At the harmonic transition-state theory on r2SCAN+rVV10//rev-vdW-DF2 level, the reaction CH3CH2I* → CH3CHI* + H* on Ru(0001) precovered with 3.1 Me-amd per nm² (1.59 nm² cell, Me-amd: N,N'-dimethylacetamidinate) (remark: the same calculation in rev-vdW-DF2 missed its lab check on clean surfaces' barriers; the barrier may be too high, as the path starts above the reactants' lowest state; further bonds break past the saddle) shows a 200 °C forward rate constant, log10(k/s⁻¹) of -5.2, a 300 °C forward rate constant, log10(k/s⁻¹) of -2.1, a 400 °C forward rate constant, log10(k/s⁻¹) of 0.0, a log10 of the site-normalized backward rate constant in s⁻¹ at unit coverages, 300 °C of 9.2 and a log10 of the reactive sticking coefficient at 300 °C, neglecting site blocking by the layer of -10.8. At the r2SCAN level, copper iodide in No. 216 (under [100] uniaxial tensile stress) (remark: not checked against measurements; approximate; only a few wavevectors were tested) shows a soft-phonon-limited theoretical strength (true stress) of 9.25 GPa and a tensile ε_eng at instability onset of 28.1 %. According to r2SCAN with HSE06 band edges, B on O's site in ZrSiO4 in I41/amd (remark: an unsure finite-size correction; the host's gap may be too narrow) has a (+5/+3) transition level above the valence band of 2.68 eV and a (+5/+3) transition level below the conduction band of 3.77 eV. According to HSE06 on r2SCAN geometries, a Ga atom (neighbours O at 1.83, 1.86 and 1.91 Å; H at 1.53 Å; nearest metal In at 3.01 Å; 1.53 Å from the defect) at an O vacancy holding two H (charge 0; as two H on metals; the missing O was bonded to 2 In and 2 Ga; nearest metals In at 1.9 Å, Ga at 2.1 Å, In at 2.1 Å, Ga at 2.9 Å and Ga at 3.4 Å) in amorphous In-Ga-O with In:Ga = 2:1 (remark: such values missed their lab check; a learned potential made the glass; includes a lasting rearrangement of the glass) has a ⁷¹Ga QCC (C_Q) of 24.0 MHz and an asymmetry η_Q of the quadrupole coupling tensor of 0.59. According to r2SCAN+rVV10, the band of the antisymmetric C-H stretch of CH3 bonded to N (2 modes per cell) at the reacting site after the step SiMe3(NMe2) → SiMe3* + NMe2* on pristine InAs(110) (cell area 1.6 nm²) (remark: the product may have lower forms) has an intensity-weighted centroid of the harmonic frequencies of 3042 cm^-1, an anharmonic wavenumber ν̃_anh (Morse approximation) of 2910 cm^-1 and a harmonic frequency with H replaced by D of 2249 cm^-1. At the r2SCAN+rVV10 level, the reaction Na-O + HF → Na-F + H-O of one molecule with one Na-O bond in amorphous Na2Si2O5 network (search over bonds of this kind, lowest result) (remark: this method missed its lab check on reaction energies; a learned potential made the glass; the search is unsure in glasses with a metal) shows a ΔE_r with respect to the isolated gas molecule and the empty glass host (exothermic if < 0) of -2.04 eV. According to r2SCAN+rVV10, the etch step (*Ge)(*GeH)2GeF + H2O(g) → (*GeH)2GeF(OH) + *GeH (H2O breaking the Ge-Ge back bond) on Ge(110), with one H on each top Ge atom (1.36 nm² cell) has a ΔZPE‡ (relative to the adsorbed state) of -0.11 eV, a ΔE_ZPE of the transition state vs. separated reactants of -0.06 eV, a zero-point vibrational energy (ZPVE) correction to the pre-reaction adsorption energy of 0.06 eV and a vibrational zero-point correction to the product energy with respect to the infinitely separated reactants of -0.02 eV. According to PBEsol ΔSCF on r2SCAN+rVV10 geometries, a surface O atom (bonded to 2 Zr, and to Si of the adsorbate; 0.1 Å above the adsorbate-free surface's top heavy atom) beside intact adsorbed SiH(NMe2)3 on bare monoclinic ZrO2(-111) (coverage 0.75 per nm²) (remark: its lab check passed, but had no case like this) has a BE(O 1s) relative to E_vac of the surface prior to adsorption (single-line experimental calibration) of 535.43 eV and an O 1s core-level shift with respect to the substrate line of 0.09 eV.